According to transition-state theory on r²SCAN+rVV10, the reaction [CH3S]* + Hf(NMe2)4 → NMe2* + [CH3S]Hf(NMe2)3 (Hf(NMe2)4 = tetrakis(dimethylamido)hafnium) at a full inhibitor layer of methanethiol (bound by MeSH → CH3S* + ½ H2; 8.1 per nm²), less one molecule per cell, on bare W(110) (1.48 nm² cell, gas at 10 Pa) (remark: not checked against measurements; an inhibitor lifts off the surface, over an unknown barrier; from a constrained structure, not a true saddle; the final products' energy is unknown; the reference layer relaxed to a lower form; with estimated vibrations) has a log10 of the net turnover frequency in s⁻¹ at 150 °C, neglecting competing reactions of -37.3, a log10 of the net turnover frequency in s⁻¹ at 250 °C, neglecting competing reactions of -31.5 and a log10 of the net turnover frequency in s⁻¹ at 350 °C, neglecting competing reactions of -27.5. According to PBEsol ΔSCF on r²SCAN+rVV10 geometries, an N atom (in C5H9N2, which has no bond to the surface; bonded to 3 C; one of 2 alike) of reacted 1,3-dimethylimidazol-2-ylidene (turned into C5H9N2 (with H from the slab, with no bond to the surface)) on amorphous SiO2 with 4.1 OH groups/nm² (coverage 0.69 per nm²) (remark: not checked against measurements; one small patch, and a learned potential made the glass; the surface is metastable, as it has a lower form; other products may be lower) has a core-level N 1s binding-energy shift (relative to N bonded to 3 C in gaseous IMe) of 1.73 eV. According to HSE06, a Cr substitutional on Ti in anatase (TiO2) (in its lowest form at each charge) (remark: the supercell may bias an open shell's anisotropy; not checked against measurements) has a ΔEf (q = -1, EF = E_VBM) at a hydrostatic volume change ΔV/V0 = -1.5% of -8 meV, a strain-induced shift in formation energy under -2% in-plane biaxial strain on (001), q = -1, EF = E_VBM of 189 meV and a formation enthalpy change of the defect in charge state -1 with uniaxial loading along [100] to -1% strain, preferred orientation, Fermi energy at the valence-band edge of 40 meV. According to LAK on r²SCAN geometries, a Ga atom (neighbours O at 1.89, 1.92, 2.09 and 2.09 Å; nearest metal Ga at 3.05 Å; 1.76 Å from the defect) with the most spin in its sphere at an O vacancy holding one H (charge 0; as H on metal; the missing O was bonded to 3 Ga; nearest metals Ga at 1.8 Å, Ga at 1.8 Å, Ga at 2.5 Å, Ga at 3.1 Å and Ga at 3.4 Å) in amorphous-phase Ga2O3 (remark: a learned potential made the glass; this form is never the stable one in HSE06) has a spin-up minus spin-down s-electron count in the atomic PAW sphere of 0.137 electrons, an atomic p spin population (PAW sphere) of 0.092 electrons and a d contribution to the atomic spin moment inside the PAW sphere of 0.003 electrons. According to optB88-vdW//r²SCAN+rVV10, the reaction SiMe3(NEt2) → SiMe3* + NEt2* (SiMe3(NEt2) = (diethylamino)trimethylsilane) on amorphous HfO2 with 6.7 OH/nm² (1.19 nm² cell) (remark: not checked against measurements; a product has no bond to the surface, and might desorb; one patch of a glass that a learned potential made) has a final-state energy with products adsorbed, relative to reactants at infinite separation of -0.68 eV. At the ωB97M-V/SMD//B3LYP-D4 level, the process HF + Si(OH)3(NHSiF3) → SiF3(NH2) + SiF(OH)3 in the aqueous phase (undissociated molecules at 1 mol/L in pure water, no explicit solvent) (remark: checked against only a few measurements; the continuum hydrates HF too weakly) shows a Gibbs free energy of reaction at 25 °C of -78.7 kJ mol⁻¹ and a ΔrE (electronic) of -66.1 kJ mol⁻¹. At the r²SCAN level, InP (F-43m) with Cd on 6.25% of the In sites (1.2×10²¹ cm⁻³) (periodic array of neutral dopants, at the undoped r2SCAN+rVV10 lattice, no spin-orbit coupling) (remark: not checked against measurements) shows a ratio of doped to pristine band group velocity at the Fermi level, with supercell folding corrected for of 0.99, a band-unfolding weight on the Fermi surface of 85 %, a Cd-projected weight of the band at EF of 4.8 % and a projected weight of the undoped band on the atom to be replaced, at the Fermi surface of 1.7 %. At the transition-state theory on ωB97M-V//r²SCAN+rVV10 level, HfCl4 adsorbed on a full inhibitor layer of benzenethiol (bound by PhSH + NH2* → C6H5S* + NH3; 3.4 per nm²) on a-Si3N4 with an areal density of 4.3 per nm² for NH2 and 4.3 per nm² for NH (1.16 nm² cell, gas at 10 Pa) (remark: not checked against measurements; one patch of a glass that a learned potential made; the slab has a lower form; with estimated vibrations) shows a log10 θ_mol,eq (fractional, non-reactive) at 250 °C of -8.2. According to r²SCAN+rVV10 on rev-vdW-DF2 geometries, an ordered monolayer of the phosphonic acid C12H11O3P (R-PO(OH)2 → RPO3H* + ½ H2, R = biphenyl-4-yl) on pristine Cu(100) (remark: this kind of calculation missed its lab check; at one density or more, a proton has passed between the heads, so the equation gives their average form) has a packing density with the lowest energy per molecule among 3.94, 4.51 and 5.26 of 3.94 molecules/nm². At the r²SCAN+rVV10 level, monoclinic (P21/c) ZrO2 with Si on 6.25% of the cation sites (clamped to the polar phase's (001) plane at -2% biaxial strain, in its own lowest orientation, one quasi-random Zr30Si2O64 cell) (remark: the monoclinic phase is strongly distorted) shows a mean Bader net atomic charge on silicon of 3.29 e, a mean Bader net atomic charge on zirconium of 2.68 e and a mean Bader net atomic charge on oxygen of -1.36 e. According to rev-vdW-DF2, SiN(C(CH3)(NCH3))(CH3) adsorbed on the Ru(10-11) surface (remark: some starts fell apart, so it may be short-lived) has a nearest-neighbour N_ads–Ru_surf distance of 2.12 Å, a nearest-neighbour C_ads–Ru_surf distance of 2.12 Å, a nearest-neighbour Si_ads–Ru_surf distance of 2.40 Å, a maximum C–N bond distance in the adsorbate of 1.48 Å, a r(C–C) within the adsorbate of 1.51 Å and a d_N–Si of the adsorbed species of 1.85 Å. At the r²SCAN+rVV10//rev-vdW-DF2 level, solid Re(CO)5Br (molecular crystal, space group Pnma, 4 formula units per primitive cell) (remark: the same calculation in rev-vdW-DF2 missed its lab check on differences between like compounds; melting and decomposition are ignored) shows a decimal logarithm of the saturated vapour pressure in Pa at 0 °C of -2.6, a decimal logarithm of the saturated vapour pressure in Pa at 25 °C of -1.0, a decimal logarithm of the saturated vapour pressure in Pa at 50 °C of 0.3, a decimal logarithm of the saturated vapour pressure in Pa at 100 °C of 2.3 and a temperature giving 1 Torr saturation vapor pressure over the solid of 367 K.